Simulation summary

Crystal	Case	Functional	Remark	Result
OH-terminated amorphous SiO2 (4.1 OH nm⁻²)	reaction O-H* + SiH2I2 → O-SiH2I* + HI, 1.45 nm² supercell, gas pressure 10 Pa	transition-state theory on optB88-vdW//r2SCAN+rVV10	r2SCAN+rVV10 missed its lab check on sticking probabilities; one patch of a glass that a learned potential made; the slab has a lower form	Arrhenius activation energy E_a with the adsorbed state as initial state, T = 250 °C 0.99 eV; log10 of the forward rate constant from the adsorbed state (s⁻¹) at 250 °C 2.0; base-10 logarithm of the reverse rate coefficient in s⁻¹ at 250 °C 1.9; log10 of the fraction of impinging molecules that react at 250 °C -7.1
clean Cu(111)	reaction HfCp(NMe2)3 → C11H22HfN3* + H* (by C-H scission; HfCp(NMe2)3 = (cyclopentadienyl)tris(dimethylamido)hafnium) at a full inhibitor layer of acetylacetone (enol) (bound by Hacac → C5H7O2* + ½ H2; 2.7 per nm²), 1.48 nm² supercell, gas pressure 10 Pa	transition-state theory on rev-vdW-DF2//r2SCAN+rVV10	not checked against measurements; the inhibitors move aside, over an unknown barrier; with estimated vibrations	Arrhenius activation energy E_a with the adsorbed state as initial state, T = 250 °C 1.25 eV; log10 of the forward rate constant from the adsorbed state (s⁻¹) at 250 °C 0.7; log10 of the fraction of impinging molecules that react at 250 °C -13.5
amorphous Si3N4, surface groups: 4.3 NH2/nm² + 4.3 NH/nm²	reaction N-H* + Ru(EtCp)2 → N-Ru(EtCp)* + EtCpH (Ru(EtCp)2 = bis(ethylcyclopentadienyl)ruthenium) at a full inhibitor layer of HCOOH (bound by HCOOH + NH2* → CHO2* + NH3; 4.3 per nm²), 1.16 nm² supercell, gas pressure 10 Pa	transition-state theory on r2SCAN+rVV10	not checked against measurements; its edge-sharing tetrahedra may be unusually reactive; one patch of a glass that a learned potential made; the slab has a lower form; with estimated vibrations	Arrhenius activation energy E_a with the adsorbed state as initial state, T = 250 °C 2.84 eV; log10 of the forward prefactor in s⁻¹ at 250 °C, with the adsorbed state as the initial state 12.9; log10 of the forward rate constant from the adsorbed state (s⁻¹) at 250 °C -14.4; base-10 logarithm of the reverse rate coefficient in s⁻¹ at 250 °C 4.5; −k_B d ln k_des/d(1/T) of the gaseous product at 250 °C 1.32 eV; log10 A (s⁻¹) for desorption of the gaseous product at 250 °C 18.4
clean (100)-oriented TiN surface	reaction [C6H3N3]H* + RuO4 → [C6H3N3]ORuO2(OH)* at a full inhibitor layer of benzotriazole (bound by benzotriazole → C6H4N3* + ½ H2; 5.0 per nm²), 1.78 nm² supercell, gas pressure 10 Pa	transition-state theory on optB88-vdW//r2SCAN+rVV10	not checked against measurements; from a constrained structure, not a true saddle; the adsorbed precursor is ionized, so this holds only at about one per cell; the true top may be higher; with estimated vibrations	Arrhenius activation energy E_a with the adsorbed state as initial state, T = 250 °C 0.66 eV; log10 of the forward rate constant from the adsorbed state (s⁻¹) at 250 °C 4.4
amorphous Al2O3 with 7.2 OH per nm²	reaction C2H5O* + H2 → C2H6O + H* at a full inhibitor layer of iodoethane (bound by EtI + H* → C2H5* + HI; 4.5 per nm²), 1.11 nm² cell, gas at 10 Pa	transition-state theory on rev-vdW-DF2//r2SCAN+rVV10	r2SCAN+rVV10 missed its lab check on layers' densities and losses; a lower path may exist; one patch of a glass that a learned potential made; the slab has a lower form	Arrhenius activation energy E_a with the adsorbed state as initial state, T = 250 °C 1.67 eV; log10 of the forward rate constant from the adsorbed state (s⁻¹) at 250 °C -6.1; base-10 logarithm of the reverse rate coefficient in s⁻¹ at 250 °C 12.7; log10 of the fraction of impinging molecules that react at 250 °C -19.1
bare Ru(0001)	reaction [CH3O3S]* + HfCl4 → Cl* + [CH3O3S]HfCl3* at a full inhibitor layer of methanesulfonic acid (bound by MeSO3H → CH3SO3* + ½ H2; 5.7 per nm²), less one molecule per cell,, 1.57 nm² cell, gas at 10 Pa	transition-state theory on rev-vdW-DF2//r2SCAN+rVV10	not checked against measurements; from a constrained structure, not a true saddle; the top may be a constrained point on the way into the layer; with estimated vibrations	Arrhenius activation energy E_a with the adsorbed state as initial state, T = 250 °C 1.06 eV; log10 of the forward rate constant from the adsorbed state (s⁻¹) at 250 °C 2.4; base-10 logarithm of the reverse rate coefficient in s⁻¹ at 250 °C -2.8; log10 of the forward turnover frequency in s⁻¹ at 250 °C, neglecting the reverse reaction 1.5